Formula, System, Functional, Remark, Result
bare Ru(10-10), "MoCl5 adsorbed, 0.92 nm² cell", transition-state theory on rev-vdW-DF2//r2SCAN+rVV10, this method missed its lab check on desorption; its electronic state is in doubt; r2SCAN+rVV10's magnetism here may be an artefact, Arrhenius activation energy for molecular desorption (250 °C) 6.86 eV; log10 k_des (k_des in s⁻¹) for desorption of the intact molecule at 150 °C -62.7; log10 k_des (k_des in s⁻¹) for desorption of the intact molecule at 250 °C -47.1; log10 k_des (k_des in s⁻¹) for desorption of the intact molecule at 350 °C -36.5; log10 k_des (k_des in s⁻¹) for desorption of the intact molecule at 450 °C -28.8
bare Cu(111), "reaction Hf(NMe2)4 → C8H23HfN4* + H* (by C-H scission; Hf(NMe2)4 = tetrakis(dimethylamido)hafnium) at a full inhibitor layer of 1,3-diisopropylimidazol-2-ylidene (bound by IiPr → IiPr*; 1.3 per nm²), 1.48 nm² cell, gas at 10 Pa", transition-state theory on optB88-vdW//r2SCAN+rVV10, not checked against measurements; with estimated vibrations, "Arrhenius activation energy of the reaction from the adsorbed state at 250 °C 1.55 eV; common logarithm of the forward reaction rate coefficient (per second, from the adsorbed state) at 250 °C -5.1; base-10 logarithm of the reverse rate coefficient in s⁻¹ at 250 °C 10.9; log10 of the reaction probability at 250 °C -14.3"
amorphous SiO2 with 4.1 OH per nm², "TiI4 adsorbed on a full inhibitor layer of (dimethylamino)trimethylsilane (bound by SiMe3(NMe2) + H* → SiC3H9* + C2H7N; 2.8 per nm²), 1.45 nm² cell", optB88-vdW//r2SCAN+rVV10, not checked against measurements; one patch of a glass that a learned potential made; the slab has a lower form, E_ads of the molecule (negative = bound) -0.64 eV
bare TiN(100), "reaction [C9H15N2]* + Ru(tmm)(CO)3 → [C9H15N2]Ru(tmm)(CO)2* + CO (Ru(tmm)(CO)3 = tricarbonyl(trimethylenemethane)ruthenium) at a full inhibitor layer of 1,3-diisopropylimidazol-2-ylidene (bound by IiPr → C9H15N2* + ½ H2; 1.7 per nm²), less one molecule per cell,, 1.78 nm² cell", r2SCAN+rVV10, "not checked against measurements; a lower path may exist; from a constrained structure, not a true saddle; other bonds change too; the true top may be higher", "transition-state level, with the zero of energy at the separated reactants 1.50 eV; activation barrier from the adsorbed state 2.93 eV"
aminated (001) facet of monoclinic HfO2 with bridge sites occupied by NH2 at 3.8 groups/nm² and OH at 3.8 groups/nm², "reaction Mo(CO)6 → MoC6O6* (in which its C bonds to the surface's O), cell footprint 1.06 nm²", r2SCAN+rVV10, the slab has a lower form, dTS(C–O) of the bond formed in the reaction 1.84 angstrom; lower bound on ν_imag of the transition state 252 cm-1
bare W(110) surface, "reaction PC8H19O3* → C8H18 + PHO3* at a full inhibitor layer of octylphosphonic acid (bound by OctPO3H2 → PC8H18O3* + ½ H2; 5.4 per nm²), cell footprint 1.48 nm²", RPBE//r2SCAN+rVV10, r2SCAN+rVV10 missed its lab check on layers' densities and losses, kinetic barrier 1.90 eV
Si(100)-2×1 fully covered by H–Si–Si–NH2 dimers with the same orientation along the row, "MoO2Cl2 adsorbed, cell footprint 1.18 nm²", transition-state theory on rev-vdW-DF2//r2SCAN+rVV10, not checked against measurements, Arrhenius activation energy for molecular desorption (250 °C) 0.95 eV; log10 k_des (k_des in s⁻¹) for desorption of the intact molecule at 150 °C 7.5; log10 k_des (k_des in s⁻¹) for desorption of the intact molecule at 250 °C 9.7; log10 k_des (k_des in s⁻¹) for desorption of the intact molecule at 350 °C 11.2; log10 k_des (k_des in s⁻¹) for desorption of the intact molecule at 450 °C 12.2
bare amorphous Al2O3, "reaction [C6H6N]* + HfCl4 → Cl* + [C6H6N]HfCl3 at a full inhibitor layer of aniline (bound by aniline → C6H6N* + H*; 2.7 per nm²), 1.11 nm² cell", rev-vdW-DF2//r2SCAN+rVV10, "not checked against measurements; from a constrained structure, not a true saddle; one patch of a glass that a learned potential made; the products lie above the transition state", "transition-state level, with the zero of energy at the separated reactants -0.42 eV"
a-Si3N4 with 4.3 NH2/nm² and 4.3 NH/nm², "reaction Si(NCO)4 → SiC4N4O4* (in which the surface's Si-N bond parts), cell footprint 1.16 nm²", ωB97M-V//r2SCAN+rVV10, r2SCAN+rVV10 missed its lab check on barriers; its edge-sharing tetrahedra may be unusually reactive; one patch of a glass that a learned potential made; the adsorbed and transition states count from slightly different forms of the surface; the reference surface relaxed to a lower form; the slab has a lower form; the surface rearranged as it relaxed, activation barrier from the adsorbed state 0.88 eV